First-principles data

formula	symmetry	case	functional	remark	result
Si3N4	-	recoiling N atom, one simulation in a 182-atom β-Si3N4 cell at 0 K, 46.9 eV transferred to an atom outside the threefold axes with 3 bonds to Si, driving it towards one partner approx. 3° off their bond line, 3° from the direction of a bonded neighbour, polar angle 90° from c, Si atom at forward distance 1.7 Å and lateral offset 0.1 Å	r²SCAN molecular dynamics	-	ΔE_pot at 2.66 fs (relative to the pristine crystal) 18.51 eV; ΔE_pot at 3.6 fs (relative to the pristine crystal) 32.26 eV; ΔE_pot at 5.36 fs (relative to the pristine crystal) 19.37 eV; ΔE_pot at 8.17 fs (relative to the pristine crystal) 5.44 eV; ΔE_pot at 12.01 fs (relative to the pristine crystal) 6.62 eV; ΔE_pot at 17.83 fs (relative to the pristine crystal) 22.18 eV
cubic MgO	Fm-3m, No. 225	recoiling O atom, 6-fold coordinated by Mg, 184 atoms in the cell, 0 K, knock-on direction ≈3° from [111] and 53° from an outward bond vector, Mg atom 3.6 Å ahead and 0.2 Å off that line, one run with recoil energy 67.5 eV	RPBE on r²SCAN geometries	not checked against measurements	maximum potential energy along the trajectory relative to the perfect crystal 47.27 eV
hexagonal SiC	P63mc, No. 186	recoiling Si atom, 4H polytype, PKA on one of the inequivalent sites with 4 C nearest neighbors, 192-atom supercell at 0 K, recoil along [-0.2 -0.8 1 0.35], 54° from the direction to a bonded neighbor, impact parameter 0.7 Å with the Si atom 4.3 Å ahead, single trajectory at a PKA energy of 67.5 eV	PBEsol on r²SCAN geometries	not checked against measurements	maximum potential energy along the trajectory relative to the perfect crystal 50.43 eV
Al2O3	-	recoiling O atom, α-Al2O3 structure type, 4 coordinating Al atoms, supercell of 190 atoms at 0 K, launched along [-0.57 1 -0.43 -0.25] with 32.6 eV of kinetic energy, 48° from the vector to a coordinating atom, O atom 4.5 Å ahead lying 1.1 Å off the recoil line, individual trajectory	r²SCAN molecular dynamics	-	ΔE_pot at 2.84 fs (relative to the pristine crystal) 2.98 eV; ΔE_pot at 3.99 fs (relative to the pristine crystal) 5.52 eV; ΔE_pot at 5.77 fs (relative to the pristine crystal) 10.04 eV; ΔE_pot at 8.39 fs (relative to the pristine crystal) 15.07 eV; ΔE_pot at 12.33 fs (relative to the pristine crystal) 15.70 eV; ΔE_pot at 19.06 fs (relative to the pristine crystal) 16.95 eV
hexagonal AlN	P63mc, No. 186	recoiling N atom, wurtzite, PKA bonded to 4 Al, 192-atom supercell at 0 K, launched toward a bonded neighbor about 3° off that bond axis, 3° from the direction to a bonded neighbor, 71° from the c axis, impact parameter 0.1 Å with the Al atom 1.9 Å ahead, single trajectory at a PKA energy of 39.1 eV	r²SCAN molecular dynamics	-	ΔE_pot at 26.35 fs (relative to the pristine crystal) 16.98 eV; ΔE_pot at 40.26 fs (relative to the pristine crystal) 26.26 eV; ΔE_pot at 58.84 fs (relative to the pristine crystal) 25.96 eV; ΔE_pot at 87.05 fs (relative to the pristine crystal) 25.14 eV; ΔE_pot at 132.45 fs (relative to the pristine crystal) 25.49 eV; ΔE_pot at 194.77 fs (relative to the pristine crystal) 22.26 eV
cubic Si	Fd-3m, No. 227	recoiling Si atom, 4-fold coordinated by Si, 144 atoms in the cell, 0 K, knock-on direction ≈3° from [111] and 3° from an outward bond vector, Si atom 2.4 Å ahead and 0.1 Å off that line, one run with recoil energy 13.1 eV	r2SCAN	not checked against measurements	maximum potential energy along the trajectory relative to the perfect crystal 10.68 eV